Relaxed structures from a DFT study of interstitial H near the interface of amorphous ZrO2 on amorphous Al2O3

They can include metastable forms and reference structures, such as a clean host or a free molecule. Learned potentials proposed many of the starting structures, and made any amorphous part.

A periodic cell (Al52HO158Zr40, charge +1), relaxed in r2SCAN:
251
Lattice="11 0 0 0 11 0 0 0 23.5601" pbc="T T T"
O 0.698 4.482 0.139
Zr 0.008 6.528 0.16
Al 3.233 7.094 0.156
Zr 4.613 2.217 0.442
Zr 1.081 9.438 0.394
O 2.3 0.123 0.528
O 9.591 3.067 0.523
O 7.083 7.229 0.491
O 3.714 5.373 0.561
Zr 8.101 1.766 0.827
O 10.088 8.261 1.046
Zr 8.028 8.89 1.071
Zr 4.478 9.947 1.099
O 1.657 7.517 1.269
O 8.598 10.91 1.372
O 4.367 7.733 1.457
O 7.413 4.951 1.595
O 0.842 1.921 1.671
O 6.308 9.786 1.786
Zr 5.335 5.751 1.902
O 4.316 1.023 1.997
O 4.981 3.62 2.004
O 10.206 5.842 2.104
Zr 10.992 3.791 2.171
O 0.731 9.799 2.378
O 6.929 1.566 2.568
O 3.294 9.836 2.733
Zr 2.066 0.58 2.773
O 1.606 4.306 3.076
Zr 10.622 8.028 3.064
O 8.495 8.92 3.118
Zr 2.97 7.892 3.301
Zr 8.269 5.316 3.411
O 3.932 6.1 3.397
O 6.636 6.686 3.367
Zr 7.418 10.757 3.495
Zr 5.177 2.344 3.604
O 9.485 3.588 3.582
O 1.235 7.045 3.915
O 3.286 1.573 4.116
O 9.086 0.733 4.17
O 6.927 3.892 4.212
O 9.375 6.932 4.393
O 0.977 0.731 4.467
O 6.026 9.528 4.458
Zr 2.651 4.959 4.632
O 4.394 3.869 4.706
Zr 7.443 7.925 4.877
Zr 8.357 2.485 5.03
O 10.88 8.947 4.963
O 6.507 1.385 5.117
O 3.419 8.347 5.199
Zr 10.401 10.826 5.518
O 8.431 9.697 5.616
O 1.789 3.377 5.652
O 7.505 5.953 5.69
Zr 2.342 1.396 5.989
Zr 5.806 4.736 5.989
Zr 10.881 7.139 6.077
O 1.579 5.908 6.168
Zr 4.772 9.438 6.167
O 4.162 0.409 6.278
O 10.027 1.949 6.28
O 10.173 5.164 6.296
O 4.136 5.881 6.447
O 7.691 3.441 6.715
O 6.505 8.294 6.668
O 1.302 10.849 6.77
O 4.849 3.244 7.196
Zr 0.722 4.122 7.226
Zr 5.755 1.414 7.452
Zr 8.474 5.239 7.542
O 1.087 8.085 7.454
O 9.35 7.334 7.633
Zr 7.817 9.69 7.577
O 9.924 10.445 7.567
O 7.783 0.804 7.656
Zr 2.865 6.906 7.677
O 1.56 2.317 7.919
O 5.825 10.35 7.925
O 6.41 5.296 7.971
O 3.755 8.744 7.979
Zr 9.548 1.616 8.263
O 9.989 3.738 8.428
Zr 0.746 9.873 8.457
O 1.531 5.457 8.551
O 3.987 1.011 8.862
Zr 5.081 4.223 9.035
O 6.178 2.429 9.227
O 4.088 6.069 9.422
O 10.991 0.735 9.524
O 8.401 9.305 9.497
Zr 4.316 10.06 9.546
O 8.589 5.599 9.57
Zr 2.257 1.784 9.78
O 3.202 3.655 9.793
O 2.195 10.44 9.824
Zr 9.466 7.463 9.912
O 0.059 8.726 10.048
O 8.928 2.186 10.136
O 5.8 8.516 10.158
O 2.287 7.428 10.284
Zr 2.108 5.361 10.504
O 0.798 3.734 10.632
Zr 9.598 4.072 10.626
O 5.846 10.976 10.669
Zr 5.651 1.91 11.126
O 5.599 4.069 11.074
O 10.653 6.092 11.091
Zr 4.495 7.284 11.072
Zr 7.291 9.637 11.192
O 3.731 1.587 11.445
Zr 10.18 0.866 11.467
O 3.691 9.134 11.456
O 8.463 7.869 11.604
Zr 1.573 8.976 11.565
O 1.297 1.456 11.745
O 8.208 0.368 11.944
O 8.25 4.485 12.157
O 3.262 5.946 12.205
O 6.181 6.587 12.212
O 10.18 2.742 12.287
Al 6.525 4.855 12.288
O 10.947 10.124 12.296
Al 0.887 3.191 12.354
Al 2.744 1.245 12.899
Al 10.78 6.318 12.865
O 6.476 2.138 12.961
O 1.146 7.491 13.017
Al 7.56 7.374 13.124
O 0.699 4.819 13.186
O 6.966 9.124 13.172
O 2.122 10.485 13.393
Al 8.113 1.359 13.533
O 2.244 2.94 13.506
O 9.117 6.348 13.696
Al 2.758 6.638 13.795
O 4.229 0.683 13.862
O 9.805 0.746 13.872
Al 0.324 10.69 14.045
Al 8.413 4.579 14.138
O 6.625 4.655 14.054
O 3.571 8.222 14.147
Al 5.626 1.555 14.421
Al 3.576 10.038 14.438
O 8.649 2.847 14.468
O 7.028 0.485 14.735
O 4.385 5.896 14.678
Al 1.538 4.141 14.793
Al 6.865 9.712 14.845
O 6.779 7.346 14.915
O 0.873 1.236 15.008
Al 10.232 2.147 15.073
O 1.943 5.89 15.234
Al 4.92 7.561 15.189
Al 5.4 4.64 15.306
O 10.841 9.668 15.407
O 10.85 3.859 15.469
O 5.192 9.526 15.463
O 5.224 2.846 15.566
O 8.245 9.191 15.82
O 8.439 5.229 15.967
O 3.041 10.788 15.978
Al 2.22 1.391 16.114
O 2.431 3.255 16.095
Al 8.217 7.321 16.077
O 9.995 7.098 16.388
O 9.669 1.239 16.497
Al 9.348 10.435 16.517
Al 10.26 5.205 16.594
Al 0.071 8.472 16.69
O 4.31 7.399 16.859
Al 2.287 6.308 16.971
O 5.849 4.893 17.068
Al 4.374 10.312 17.163
Al 5.498 2.44 17.328
O 5.261 0.772 17.438
O 1.648 7.972 17.369
O 7.249 2.86 17.533
Al 7.643 4.668 17.494
O 0.741 5.527 17.519
Al 8.518 1.668 17.729
O 7.362 7.157 17.669
O 2.373 1.624 17.822
O 10.333 9.69 17.818
O 8.03 10.989 17.787
Al 2.487 3.468 17.89
O 3.195 5.211 18.044
Al 5.619 7.625 18.002
O 9.6 4.383 18.102
O 5.559 9.356 18.212
O 3.029 10.133 18.487
O 4.347 3.162 18.574
Al 4.884 4.977 18.63
Al 2.154 8.693 18.915
Al 6.943 10.209 18.886
O 1.179 3.591 19.129
Al 2.489 0.628 19.244
Al 0.135 5.089 19.196
O 7.62 5.11 19.243
O 9.124 2.054 19.311
O 5.302 6.575 19.359
Al 8.04 6.936 19.432
Al 10.634 10.376 19.418
O 9.777 6.81 19.648
O 0.74 0.703 19.662
O 7.733 8.826 19.679
Al 8.812 3.828 19.763
O 0.685 9.025 19.862
O 1.143 6.248 20.157
O 3.057 7.923 20.192
O 6.698 0.405 20.251
O 2.683 1.939 20.443
Al 0.901 2.376 20.385
O 5.321 4.398 20.433
Al 3.94 3.164 20.538
Al 0.029 7.557 20.601
O 9.421 10.785 20.595
Al 8.254 1.28 20.705
O 10.277 4.178 20.73
O 7.816 3.036 21.04
Al 2.695 6.272 21.008
O 3.638 10.618 20.998
O 7.274 6.933 21.145
Al 5.734 6.04 21.154
O 2.96 4.478 21.335
Al 7.273 8.662 21.376
Al 5.363 0.257 21.484
Al 4.006 8.71 21.478
O 5.038 2.161 21.552
O 5.666 9.35 21.576
H 3.072 0.024 21.67
Al 6.345 3.429 21.828
O 4.338 6.903 21.941
O 0.408 2.381 22.109
O 0.057 8.047 22.308
Al 9.471 10.628 22.354
O 8.393 1.003 22.483
Al 10.306 3.826 22.564
O 6.372 5.04 22.572
O 8.37 9.272 22.597
O 1.943 6.32 22.655
O 9.383 5.47 22.933
Al 2.466 4.51 23.112
O 3.127 8.875 23.079
O 0.023 10.939 23.078
O 5.111 0.295 23.24
O 2.737 2.736 23.424
Al 1.216 1.512 23.506
O 6.536 2.674 23.486
Al 7.716 5.673 23.526

A periodic cell (Al52HO158Zr40, net moment 1 μB), relaxed in r2SCAN:
251
Lattice="11 0 0 0 11 0 0 0 23.5601" pbc="T T T"
O 0.7 4.475 0.111
Zr 0.02 6.532 0.16
Al 3.226 7.096 0.166
O 6.966 7.196 0.441
Zr 1.078 9.439 0.406
O 2.303 0.127 0.52
Zr 4.615 2.21 0.455
O 9.592 3.051 0.508
O 3.717 5.381 0.561
Zr 8.111 1.734 0.833
O 10.133 8.308 1.004
Zr 8.017 8.757 1.15
Zr 4.481 9.936 1.106
O 1.676 7.514 1.261
O 8.565 10.883 1.406
O 4.355 7.743 1.464
O 7.402 4.958 1.571
O 0.839 1.915 1.66
O 6.295 9.76 1.798
Zr 5.348 5.787 1.906
O 4.335 1.022 2.006
O 4.974 3.632 1.993
O 10.262 5.825 2.095
Zr 10.981 3.788 2.16
O 0.737 9.812 2.373
O 6.943 1.614 2.58
O 3.29 9.844 2.74
Zr 2.056 0.58 2.77
Zr 10.541 8.021 3.05
O 1.618 4.276 3.058
O 8.511 9.012 3.194
Zr 8.321 5.39 3.344
Zr 2.921 7.905 3.305
O 3.912 6.13 3.399
O 6.639 6.738 3.358
Zr 7.398 10.778 3.452
Zr 5.172 2.385 3.609
O 9.481 3.591 3.561
O 1.208 7.023 3.934
O 3.278 1.588 4.113
O 9.039 0.74 4.229
O 6.914 3.949 4.202
O 9.373 6.953 4.432
O 0.96 0.74 4.463
O 6.035 9.575 4.492
Zr 2.626 4.973 4.601
O 4.377 3.902 4.709
Zr 7.44 7.952 4.907
Zr 8.341 2.536 5.015
O 10.908 8.965 4.97
O 6.462 1.466 5.154
O 3.402 8.372 5.204
Zr 10.388 10.822 5.526
O 1.769 3.392 5.644
O 7.488 6.004 5.733
O 8.47 9.648 5.691
Zr 2.324 1.416 5.974
Zr 5.818 4.756 5.979
Zr 10.911 7.156 6.057
O 1.595 5.914 6.177
Zr 4.756 9.459 6.171
O 4.142 0.43 6.296
O 10.033 1.991 6.287
O 10.177 5.184 6.301
O 4.161 5.916 6.472
O 7.687 3.478 6.71
O 6.48 8.324 6.694
O 1.297 10.866 6.776
O 4.838 3.268 7.196
Zr 0.717 4.135 7.221
Zr 5.755 1.441 7.42
Zr 8.476 5.274 7.549
O 1.093 8.098 7.459
O 7.783 0.823 7.641
Zr 7.803 9.709 7.603
O 9.928 10.476 7.594
Zr 2.877 6.912 7.677
O 9.365 7.333 7.674
O 1.572 2.338 7.922
O 5.813 10.386 7.939
O 6.416 5.307 7.992
O 3.749 8.762 7.994
Zr 9.551 1.631 8.25
O 9.991 3.757 8.441
Zr 0.751 9.883 8.454
O 1.533 5.467 8.558
O 3.986 1.034 8.895
Zr 5.081 4.238 9.024
O 6.178 2.443 9.215
O 4.082 6.081 9.431
O 0.01 0.765 9.527
O 8.408 9.317 9.517
O 8.584 5.605 9.59
Zr 4.316 10.079 9.55
Zr 2.247 1.793 9.784
O 3.203 3.662 9.813
O 2.194 10.444 9.836
Zr 9.474 7.468 9.912
O 8.928 2.187 10.135
O 0.064 8.736 10.053
O 5.797 8.521 10.164
O 2.288 7.433 10.314
Zr 2.107 5.359 10.505
O 0.797 3.732 10.642
Zr 9.595 4.073 10.621
O 5.847 10.982 10.69
Zr 5.626 1.921 11.104
O 5.599 4.077 11.071
O 10.66 6.094 11.095
Zr 4.485 7.294 11.079
Zr 7.289 9.635 11.202
Zr 10.182 0.866 11.458
O 3.716 1.591 11.464
O 3.692 9.145 11.47
O 8.463 7.869 11.612
Zr 1.573 8.981 11.568
O 1.285 1.452 11.763
O 8.218 0.359 11.948
O 8.249 4.486 12.162
O 3.261 5.941 12.215
O 6.176 6.592 12.219
O 10.169 2.737 12.291
Al 6.524 4.86 12.283
O 10.938 10.12 12.301
Al 0.876 3.189 12.361
Al 2.732 1.241 12.911
O 6.465 2.123 12.945
Al 10.779 6.316 12.869
O 1.143 7.488 13.033
Al 7.561 7.372 13.127
O 0.686 4.812 13.199
O 6.964 9.12 13.184
O 2.113 10.476 13.398
Al 8.107 1.354 13.524
O 2.233 2.936 13.517
O 9.116 6.345 13.703
Al 2.75 6.629 13.8
O 4.212 0.679 13.881
O 9.797 0.738 13.883
O 6.622 4.651 14.049
Al 0.312 10.681 14.046
Al 8.409 4.571 14.129
O 3.567 8.212 14.156
Al 5.619 1.55 14.412
Al 3.566 10.027 14.44
O 8.64 2.84 14.469
O 7.023 0.484 14.732
O 4.381 5.89 14.689
Al 1.532 4.121 14.803
O 6.777 7.332 14.921
Al 6.863 9.713 14.85
O 0.866 1.22 15.018
Al 10.221 2.133 15.078
O 1.94 5.868 15.24
Al 4.92 7.553 15.194
Al 5.405 4.637 15.305
O 10.834 9.656 15.411
O 10.844 3.84 15.475
O 5.191 9.519 15.463
O 5.226 2.846 15.556
O 8.241 9.181 15.825
O 8.433 5.216 15.968
O 3.024 10.753 15.985
Al 2.211 1.359 16.129
O 2.42 3.225 16.107
Al 8.215 7.308 16.079
O 9.992 7.084 16.388
O 9.658 1.225 16.503
Al 9.346 10.421 16.523
Al 10.248 5.184 16.595
Al 0.067 8.458 16.692
O 4.325 7.402 16.867
Al 2.262 6.279 16.976
O 5.854 4.878 17.069
Al 4.38 10.289 17.157
Al 5.493 2.428 17.315
O 5.244 0.764 17.398
O 1.647 7.95 17.36
O 7.244 2.836 17.544
Al 7.647 4.643 17.499
O 0.723 5.508 17.524
Al 8.514 1.645 17.744
O 7.372 7.148 17.677
O 2.366 1.589 17.838
O 10.333 9.677 17.824
O 8.03 10.964 17.801
Al 2.487 3.434 17.9
O 3.188 5.193 18.038
Al 5.631 7.617 18.009
O 9.586 4.345 18.093
O 5.579 9.351 18.217
O 3.044 10.106 18.485
O 4.338 3.144 18.557
Al 4.878 4.961 18.622
Al 2.163 8.669 18.905
Al 6.967 10.173 18.915
O 1.165 3.568 19.128
Al 0.125 5.072 19.205
O 7.625 5.088 19.246
Al 2.509 0.594 19.268
O 9.14 2.019 19.321
O 5.308 6.557 19.353
Al 8.046 6.911 19.443
Al 10.639 10.349 19.434
O 9.789 6.776 19.63
O 0.755 0.667 19.682
O 7.744 8.792 19.711
Al 8.811 3.798 19.765
O 0.692 8.994 19.845
O 1.155 6.225 20.148
O 3.064 7.905 20.182
O 6.709 0.386 20.252
O 2.688 1.933 20.439
Al 0.909 2.347 20.384
O 5.321 4.373 20.406
Al 3.944 3.152 20.54
Al 0.036 7.53 20.589
O 9.426 10.739 20.619
Al 8.273 1.242 20.722
O 10.264 4.182 20.729
O 7.826 2.999 21.04
Al 2.703 6.259 21.008
O 3.629 10.613 20.981
Al 5.733 6.007 21.145
O 7.278 6.894 21.15
O 2.969 4.468 21.334
Al 7.269 8.621 21.416
Al 5.369 0.238 21.484
O 5.045 2.138 21.535
Al 4.011 8.688 21.474
O 5.664 9.335 21.555
H 3.088 0.001 21.685
Al 6.354 3.385 21.828
O 4.346 6.884 21.923
O 0.406 2.371 22.098
O 0.051 8.027 22.28
Al 9.45 10.565 22.392
O 8.385 0.956 22.492
O 6.367 4.996 22.546
Al 10.307 3.826 22.563
O 1.95 6.319 22.649
O 8.351 9.215 22.647
O 9.374 5.473 22.942
Al 2.474 4.508 23.114
O 3.135 8.867 23.065
O 0.011 10.928 23.082
O 5.098 0.279 23.233
O 2.743 2.733 23.418
Al 1.214 1.505 23.5
O 6.54 2.638 23.484
Al 7.691 5.664 23.502

A periodic cell (Al52HO158Zr40, charge -1), relaxed in r2SCAN:
251
Lattice="11 0 0 0 11 0 0 0 23.5601" pbc="T T T"
Al 3.265 7.156 0.114
O 0.689 4.519 0.16
Zr 0.004 6.577 0.156
Zr 4.607 2.193 0.31
Zr 1.084 9.476 0.403
O 9.592 3.106 0.51
O 7.068 7.239 0.526
O 2.277 0.142 0.597
O 3.636 5.467 0.661
Zr 8.131 1.773 0.819
O 10.061 8.297 1.041
Zr 8.008 8.914 1.053
Zr 4.456 9.984 1.097
O 1.601 7.586 1.347
O 8.589 10.92 1.423
O 4.348 7.792 1.46
O 7.426 4.971 1.592
O 0.795 1.93 1.68
O 6.298 9.817 1.788
Zr 5.325 5.762 1.895
O 4.319 1.056 2.001
O 4.979 3.667 1.975
O 10.189 5.869 2.121
Zr 10.988 3.807 2.153
O 0.704 9.844 2.398
O 6.973 1.603 2.608
Zr 2.079 0.613 2.771
O 3.283 9.862 2.77
Zr 10.63 8.062 3.042
O 1.611 4.317 3.068
O 8.487 8.922 3.115
Zr 2.951 7.916 3.286
Zr 8.289 5.341 3.387
O 3.935 6.142 3.412
O 6.637 6.689 3.385
Zr 5.173 2.378 3.532
Zr 7.423 10.765 3.471
O 9.486 3.597 3.571
O 1.219 7.056 3.961
O 3.291 1.609 4.127
O 9.088 0.732 4.186
O 6.939 3.915 4.203
O 9.387 6.958 4.398
O 0.986 0.752 4.484
O 6.036 9.544 4.465
Zr 2.663 4.968 4.609
O 4.409 3.899 4.687
Zr 7.456 7.932 4.874
Zr 8.346 2.493 5.007
O 10.896 8.971 4.961
O 6.493 1.421 5.152
O 3.417 8.357 5.207
Zr 10.413 10.838 5.519
O 8.45 9.691 5.629
O 1.802 3.39 5.652
O 7.525 5.969 5.702
Zr 2.353 1.409 5.984
Zr 5.833 4.735 5.97
Zr 10.927 7.142 6.033
O 1.615 5.906 6.17
Zr 4.779 9.443 6.155
O 4.163 0.411 6.293
O 10.033 1.962 6.277
O 10.201 5.175 6.289
O 4.172 5.891 6.467
O 7.705 3.457 6.7
O 6.51 8.302 6.67
O 1.32 10.857 6.782
O 4.861 3.25 7.18
Zr 0.742 4.13 7.223
Zr 5.78 1.423 7.415
O 1.103 8.085 7.443
Zr 8.497 5.255 7.532
O 9.368 7.333 7.64
Zr 7.828 9.69 7.574
O 9.943 10.451 7.575
O 7.804 0.805 7.651
Zr 2.892 6.907 7.671
O 1.576 2.326 7.923
O 5.838 10.363 7.924
O 6.436 5.301 7.969
O 3.766 8.75 7.984
Zr 9.572 1.613 8.253
O 10.012 3.74 8.427
Zr 0.769 9.867 8.454
O 1.544 5.467 8.551
O 4.011 1.026 8.897
Zr 5.099 4.232 9.013
O 6.199 2.439 9.204
O 4.102 6.077 9.425
O 0.024 0.74 9.524
O 8.416 9.295 9.493
Zr 4.33 10.064 9.544
O 8.609 5.594 9.566
Zr 2.26 1.784 9.791
O 3.223 3.655 9.774
O 2.213 10.44 9.825
Zr 9.489 7.455 9.9
O 8.949 2.173 10.125
O 0.08 8.718 10.051
O 5.803 8.51 10.157
O 2.304 7.424 10.31
Zr 2.127 5.346 10.5
O 0.837 3.708 10.642
Zr 9.617 4.059 10.617
O 5.858 10.971 10.685
Zr 5.629 1.913 11.091
O 5.608 4.07 11.056
O 10.68 6.068 11.084
Zr 4.494 7.287 11.085
Zr 7.306 9.623 11.188
Zr 10.204 0.852 11.464
O 3.716 1.614 11.464
O 3.703 9.142 11.46
O 8.479 7.851 11.591
Zr 1.583 8.959 11.588
O 1.302 1.439 11.768
O 8.242 0.339 11.934
O 8.262 4.469 12.129
O 3.268 5.91 12.198
O 6.194 6.579 12.196
O 10.189 2.735 12.27
Al 6.541 4.846 12.269
O 10.954 10.104 12.3
Al 0.898 3.179 12.376
Al 2.75 1.223 12.925
O 6.486 2.108 12.915
Al 10.796 6.284 12.864
O 1.152 7.46 13.026
Al 7.577 7.354 13.117
O 0.708 4.791 13.208
O 6.991 9.105 13.16
O 2.12 10.464 13.395
Al 8.127 1.345 13.509
O 2.233 2.899 13.555
O 9.131 6.32 13.674
O 4.252 0.632 13.828
Al 2.77 6.571 13.812
O 9.832 0.748 13.856
O 6.642 4.646 14.027
Al 8.424 4.564 14.137
O 3.561 8.181 14.118
Al 0.331 10.675 14.063
Al 5.634 1.525 14.384
O 8.657 2.829 14.446
Al 3.585 10.002 14.425
O 4.4 5.872 14.637
O 7.043 0.463 14.696
Al 6.866 9.694 14.834
Al 1.545 4.064 14.869
O 6.791 7.322 14.895
O 0.868 1.188 15.079
Al 10.233 2.124 15.089
Al 4.918 7.538 15.172
Al 5.426 4.634 15.295
O 1.971 5.808 15.263
O 5.191 9.476 15.41
O 10.822 9.632 15.391
O 5.242 2.838 15.495
O 10.835 3.831 15.484
O 8.235 9.177 15.824
O 8.435 5.213 15.95
O 3.035 10.743 15.953
Al 8.205 7.307 16.083
Al 2.187 1.304 16.249
O 2.383 3.156 16.195
O 9.979 7.086 16.379
O 9.651 1.224 16.499
Al 9.333 10.421 16.533
Al 10.229 5.183 16.613
Al 0.062 8.452 16.69
O 4.297 7.369 16.83
O 5.861 4.949 17.027
Al 2.248 6.226 17.015
Al 5.514 2.37 17.244
Al 4.343 10.262 17.162
O 5.312 0.693 17.299
O 1.626 7.909 17.346
O 7.248 2.844 17.465
Al 7.622 4.657 17.488
O 0.686 5.508 17.547
Al 8.504 1.66 17.735
O 7.353 7.141 17.662
O 10.362 9.709 17.809
O 8.026 10.974 17.776
O 2.474 1.498 17.958
Al 2.586 3.34 18.004
Al 5.593 7.571 17.986
O 9.533 4.37 18.103
O 3.158 5.171 18.115
O 5.557 9.31 18.176
O 4.438 3.146 18.384
O 2.997 10.051 18.411
Al 4.871 4.897 18.641
Al 2.132 8.644 18.886
Al 6.926 10.183 18.857
O 1.124 3.52 19.115
Al 0.11 5.027 19.219
O 7.542 5.082 19.246
O 9.081 2.051 19.323
O 5.292 6.533 19.348
Al 7.982 6.929 19.437
Al 10.691 10.379 19.424
Al 2.685 0.498 19.477
O 9.71 6.814 19.635
O 7.714 8.82 19.662
O 0.857 0.623 19.774
Al 8.736 3.819 19.791
O 0.663 8.971 19.831
O 6.703 0.33 20.241
O 1.071 6.229 20.185
O 3.018 7.889 20.185
Al 0.968 2.313 20.393
O 2.734 2.032 20.483
O 5.171 4.39 20.485
Al 10.959 7.544 20.586
O 9.436 10.781 20.563
Al 8.2 1.268 20.71
O 10.191 4.224 20.737
O 3.689 10.597 20.784
O 7.718 3.011 21.034
Al 3.87 3.225 21.019
Al 2.62 6.302 21.048
O 7.227 6.964 21.132
Al 5.689 6.053 21.16
Al 5.265 0.199 21.409
O 2.743 4.534 21.414
Al 7.236 8.689 21.358
Al 3.922 8.845 21.402
O 5.108 2.023 21.511
O 5.633 9.314 21.639
Al 6.271 3.435 21.901
O 4.285 6.907 21.964
O 0.38 2.398 22.093
O 10.991 8.079 22.288
Al 9.492 10.614 22.308
O 8.433 1 22.484
Al 10.314 3.856 22.544
O 6.471 5.082 22.526
O 8.349 9.292 22.586
H 4.584 3.802 22.741
O 1.9 6.42 22.712
O 9.402 5.515 22.945
O 3.086 8.923 23.07
O 0.015 10.96 23.084
O 5.063 0.264 23.214
Al 2.466 4.529 23.205
O 2.652 2.713 23.443
Al 1.19 1.515 23.499
O 6.573 2.646 23.523
Al 7.739 5.706 23.529
